DFT results

compound  space group  method  result
Sr2MgZnBi4  I-4m2  r2SCAN+rVV10  interband ε_2 at 0.5 eV 8.7; interband ε_2 at 0.75 eV 8.8; interband ε_2 at 1 eV 4.1; interband ε_2 at 1.25 eV 3.1; interband ε_2 at 1.5 eV 3.7; interband ε_2 at 2 eV 5.8
Pd(AsF6)2  P-1  r2SCAN+rVV10  2p-projected electron count per F site in the occupied bands 5.5; occupied F 2p band center relative to the valence band maximum -3.07 eV
GdLu(PO4)2  I-4m2  r2SCAN shifted to the HSE06 gap  index of refraction at 589 nm for light polarized perpendicular to the c-axis 1.70; n_c(589 nm) 1.77
CuPdGaO4  Imma  r²SCAN  formation energy per atom -1.11 eV/atom
Sr2Au7Ga2  C2/m  r²SCAN  CIELAB lightness 84; a* value 0.00; yellowness (b*) 6; C* 6
SrRh2Ga2B  P4/mmm  r²SCAN  Sr 4d PDOS at E_F (states/eV/Sr atom) 0.36; Rh 4d PDOS at E_F (states/eV/Rh atom) 0.80; Ga 4s PDOS at E_F (states/eV/Ga atom) 0.025; Ga 4p PDOS at E_F (states/eV/Ga atom) 0.34; B 2p PDOS at E_F (states/eV/B atom) 0.20
CoPd6Cu  Fm-3m  r²SCAN  absorption cross section per unit volume of a small sphere in water from 400 to 700 nm 16 μm²/μm³; absorption cross section per unit volume of a small sphere in water from 700 to 1350 nm 3.2 μm²/μm³
Ti2SbS6  C2/m  r2SCAN+rVV10  net magnetic moment μ 0.00 Bohr magnetons per atom
hexagonal Laves phase NbFe2  -  r²SCAN  d ln M/d ln V 1.29; B 172 GPa
C11H11NO6  P-1  r2SCAN+rVV10  average C Bader charge 0.51 e; average H Bader charge 0.29 e; average O Bader charge -1.23 e; average N Bader charge -1.35 e
La2YMg9  R-3m  r²SCAN  average La Bader charge 0.81 e; average Y Bader charge 1.32 e
Nb6VFe  I4/mmm  r²SCAN  plasma frequency 4.52 eV; rms Fermi velocity ⟨v_F²⟩^(1/2) 3.88 ×10⁵ m/s; interconnect figure of merit ρλ 10.1 ×10⁻¹⁶ Ω m²; minimum plasma energy ħω_p 3.01 eV; ħω_p (max) 5.11 eV; ρλ product along the best axis 8.00 ×10⁻¹⁶ Ω m²
Ca2HfNbN4  P2/m  r²SCAN  wavelength of the dip in R(λ) 740 nm; R_min at the reflectivity dip 6 %
K3LaCe2Se6  C2/m  r2SCAN+rVV10  electron effective mass along a 14 mₑ; electron effective mass along [010] 14 mₑ; m_e* (⊥ ab) 40 mₑ
Sr2NiRhO5  Cc  r2SCAN+U shifted to the HSE06 gap  refractive index in the long-wavelength limit 2.98; electronic dielectric constant 8.89; refractive index n (λ = 589 nm) 1.65; long-wavelength birefringence 1.254; birefringence at 589 nm 0.697; E_onset (direct absorption, α = 1/μm) 1.09 eV
Cu2HgSnTe2S2  C2  r2SCAN+rVV10  elastic stiffness C44 28.8 GPa; elastic stiffness C55 20.0 GPa; elastic stiffness C66 31.8 GPa; elastic stiffness C15 -8.0 GPa; elastic stiffness C25 1.7 GPa; elastic stiffness C35 7.5 GPa
AuIrS2  R-3m  r²SCAN  S-site V_zz 2.12 ×10²¹ V/m²; η of the EFG at S 0.00; S NQCC (absolute value) 3.55 MHz; S NQR frequency ν_NQR (highest line) 1.78 MHz
CuAgAl  C2/m  r²SCAN  absorption cross section per unit volume of a small sphere in water from 400 to 700 nm 15 μm²/μm³; absorption cross section per unit volume of a small sphere in water from 700 to 1350 nm 4.9 μm²/μm³
NaHgAs  Fddd  r2SCAN+rVV10  average Bader volume per Na atom 10.4 Å^3; average Bader volume per Hg atom 33.7 Å^3; average Bader volume per As atom 38.8 Å^3
AgGa14Al  P4/mmm  r²SCAN  absorption cross section per unit volume of a small sphere in water from 400 to 700 nm 2.1 μm²/μm³; absorption cross section per unit volume of a small sphere in water from 700 to 1350 nm 0.65 μm²/μm³
Li3AuS2  Ibam  r²SCAN  elastic stiffness C44 19.7 GPa; elastic stiffness C55 19.9 GPa; elastic stiffness C66 38.1 GPa
C9H8AgN5O3S2  P21  r2SCAN+rVV10  bulk modulus K 17 GPa
MnPdAl2  P4/mmm  r²SCAN  net magnetic moment μ 0.81 Bohr magnetons per atom
ScZr2  Cmcm  r²SCAN  CIELAB lightness 82; a* value 0.00; yellowness (b*) 1; C* 1